First-principles data

compound  space group  system  method  remark  E_form [eV]
CsCuZnSe2  Cmme  neutral selenium-on-copper antisite (Se_{Cu}), 30-atom simulation cell, with respect to the elemental phases  PET-OMat-S (machine-learned potential)  -  0.3
ZrMoAl6  P4/mmm  neutral oxygen at an interstitial site (O_{i}), 32-atom simulation cell, with respect to the elemental phases  vdW-DF-cx  doubtful: it includes the strain energy of another functional's geometry  -1.8
Ti3CoAl8  P2/m  neutral titanium vacancy (V_{Ti}) (next to 12 Al), 24-atom simulation cell, with respect to the elemental phases  DFT (r2SCAN)  -  2.4
Ni3Fe  Cm  neutral nickel vacancy (V_{Ni}) (site 2 of 4), in the nickel-rich limit, using a cell of 32 atoms  DFT (r2SCAN)  -  1.6
CsAuCdSe2  C2/m  neutral cesium vacancy (V_{Cs}), 30-atom simulation cell, with respect to the elemental phases  hybrid DFT (HSE06)  doubtful: it includes the strain energy of another functional's geometry  3.6
Nb2MoAl3N6  P3m1  neutral hydrogen at an interstitial site (H_{i}), 48-atom simulation cell, with respect to the elemental phases  MACE-MPA-0 (machine-learned potential)  -  -0.2
NbRu3Ni2Al4  Amm2  neutral aluminum vacancy (V_{Al}) (next to 6 Al, 2 Ni and 6 Ru), 40-atom simulation cell, with respect to the elemental phases  PET-OMAD-S (machine-learned potential)  -  3.5
Sc2PdCu  Fm-3m  neutral palladium-on-scandium antisite (Pd_{Sc}), 32-atom simulation cell, with respect to the elemental phases  MS0  doubtful: it includes the strain energy of another functional's geometry  0.5
Fe5Pt6Ni  Cmmm  neutral Fe vacancy (site 1 of 3), 36-atom cell, from the pure elements  hybrid DFT (HSE06)  doubtful: it includes the strain energy of another functional's geometry  1.8
Rh2CuSi  P4/mmm  neutral helium at an interstitial site (He_{i}), 32-atom simulation cell, with respect to the elemental phases  DFT-PBEsol  -  4.1
Zr6CoSe2  P31m  neutral selenium vacancy (V_{Se}), 27-atom simulation cell, with respect to the elemental phases  MACE-MPA-0 (machine-learned potential)  -  3.9
Pd5AuAl6  P2/m  neutral Al vacancy (next to 6 Al, 2 Au and 6 Pd), 24-atom cell, from the pure elements  hybrid DFT (HSE06)  doubtful: it includes the strain energy of another functional's geometry  1.5
Ta2SiGe  Pmm2  neutral tantalum-on-silicon antisite (Ta_{Si}), 32-atom simulation cell, with respect to the elemental phases  DFT (r2SCAN)  -  0.8
Mg5MnS6  C2/m  neutral magnesium vacancy (V_{Mg}) (site 2 of 3), 36-atom simulation cell, with respect to the elemental phases  SCAN+rVV10  doubtful: it includes the strain energy of another functional's geometry  4.1
Au2Cu3InSn6  Cm  neutral tin vacancy (V_{Sn}) (next to 2 Au, 3 Cu, 1 In and 3 Sn), 36-atom simulation cell, with respect to the elemental phases  SevenNet-0 (machine-learned potential)  -  0.1
Cd5ZnS2Se4  P31m  neutral sulfur-on-cadmium antisite (S_{Cd}) (next to 1 S and 3 Se), 36-atom simulation cell, with respect to the elemental phases  hybrid DFT (HSE06)  doubtful: it includes the strain energy of another functional's geometry  4.0
Ba2MgSbO6  Fm-3m  neutral nitrogen at an interstitial site (N_{i}), 30-atom simulation cell, with respect to the elemental phases  DFT (LDA)  doubtful: it includes the strain energy of another functional's geometry  0.2
Pd12Ag3Ge  P4/mmm  neutral germanium-on-palladium antisite (Ge_{Pd}) (site 1 of 5), 32-atom simulation cell, with respect to the elemental phases  DFT-PBEsol  -  -1.4
MnTe2  Cmcm  neutral Te-on-Mn antisite, 24-atom cell, Mn-rich  rVV10  -  2.1
MoRu2Ni  P4/mmm  neutral molybdenum-on-nickel antisite (Mo_{Ni}), 32-atom simulation cell, with respect to the elemental phases  AM05  doubtful: it includes the strain energy of another functional's geometry  0.6
Ta3TiVC5  R3m  neutral carbon vacancy (Vac_{C}) (site 4 of 5), 40-atom simulation cell, with respect to the elemental phases  mBEEF  doubtful: it includes the strain energy of another functional's geometry  0.9
Ca2AlGeP  P2_1/m  neutral germanium vacancy (V_{Ge}), 30-atom simulation cell, with respect to the elemental phases  MS-B86bl  doubtful: it includes the strain energy of another functional's geometry  2.2
VCr3  P4/mmm  neutral oxygen at an interstitial site (O_{i}), in the vanadium-rich limit, using a cell of 32 atoms  hybrid DFT (HSE06)  doubtful: it includes the strain energy of another functional's geometry  -1.5
PtNi6AgAl8  Cmmm  neutral Ni vacancy (site 2 of 3), 32-atom cell, from the pure elements  MACE-MPA-0 (machine-learned potential)  -  1.2
SrCaPt  F-43m  neutral strontium-on-calcium antisite (Sr_{Ca}), 48-atom simulation cell, with respect to the elemental phases  r2SCAN+D3(BJ)+SOC  -  0.1
Y5ZrSb6  C2/m  neutral interstitial yttrium (Y_{i}), 36-atom simulation cell, with respect to the elemental phases  DFT-PBEsol  -  2.9
Rb2NaAlH6  Fm-3m  neutral sodium vacancy (V_{Na}), 40-atom simulation cell, with respect to the elemental phases  PET-OMat-S (machine-learned potential)  -  1.2
HfTa3C4  Cmmm  neutral hafnium vacancy (V_{Hf}), 32-atom simulation cell, with respect to the elemental phases  hybrid DFT (HSE06)  doubtful: it includes the strain energy of another functional's geometry  5.6
Ti4P3  I-43d  neutral P-on-Ti antisite, 28-atom cell, P-rich  rVV10  -  0.9
ScZr4Zn5  P4/mmm  neutral zinc vacancy (V_{Zn}) (site 3 of 3), 40-atom simulation cell, with respect to the elemental phases  r2SCAN+SOC  doubtful: it includes the strain energy of another functional's geometry  1.9
TaFe4In  F-43m  neutral indium-on-iron antisite (In_{Fe}), 24-atom simulation cell, with respect to the elemental phases  DFT (r2SCAN)  -  1.6
Rb2KAs  P6_3/mmc  neutral fluorine at an interstitial site (F_{i}), 32-atom simulation cell, with respect to the elemental phases  r2SCAN+SOC  doubtful: it includes the strain energy of another functional's geometry  -4.8